First-principles data

Ge1 S4 Zn2 in I-42m
functional: HSE06
HSE06 Fermi surface complexity factor for electrons: 0.9
me* (HSE06, lightest direction): 0.30 m0
HSE06 electron effective mass along the heaviest direction: 0.40 m0
minimum vertical separation between the two lowest conduction bands near the CBM (HSE06): 0.69 eV
assured Nv*K* for electrons (HSE06): 0.9
assured m*_DOS,e (HSE06): 0.31 m0

As4 Ge2 Sr3 in P21/c
functional: HSE06
HSE06 Fermi surface complexity factor for electrons: 4.3
me* (HSE06, lightest direction): 0.40 m0
HSE06 electron effective mass along the heaviest direction: 3.80 m0
minimum vertical separation between the two lowest conduction bands near the CBM (HSE06): 0.00 eV
assured Nv*K* for electrons (HSE06): 3.5
assured m*_DOS,e (HSE06): 1.56 m0

YMoN3 in C2/c
functional: HSE06
HSE06 Fermi surface complexity factor for electrons: 2.3
me* (HSE06, lightest direction): 1.02 m0
HSE06 electron effective mass along the heaviest direction: 3.34 m0
minimum vertical separation between the two lowest conduction bands near the CBM (HSE06): 0.00 eV
assured Nv*K* for electrons (HSE06): 2
assured m*_DOS,e (HSE06): 2.23 m0